Crystal & Space group & Functional & Result \\
\hline
Y6AlTe5 & C2/m & r2SCAN+rVV10 & product of resistivity and electron mean free path along the least favourable axis 25.1 ×10⁻¹⁶ Ω m² \\
Ta$_6$Mo$_5$Sn & Immm, No. 71 & r2SCAN & product of resistivity and electron mean free path along the least favourable axis 17.3 ×10⁻¹⁶ Ω m² \\
UCr2Na3Se6 & C2/m & r2SCAN & product of resistivity and electron mean free path along the least favourable axis 553 ×10⁻¹⁶ Ω m²; transport spin polarization P$_t$ 100 % \\
PdPtSb$_2$ & P$\bar{3}$m1, No. 164 & r2SCAN & product of resistivity and electron mean free path along the least favourable axis 12.0 ×10⁻¹⁶ Ω m² \\